Computed values

crystal, symmetry, functional, remark, net magnetic moment μ [Bohr magnetons per atom]
HoCoGa5, #123, DFT (PBE), 4f moments left out, 0.00
PSCl3, R3m, r2SCAN+D4, -, 0.00